Task: estimate the PET-MAD-S 1.6 (machine-learned potential) result for Hf2 O8 Ti1 W1 (C2/m, No. 12).
Answer: atomic volume 11.8 Å^3/atom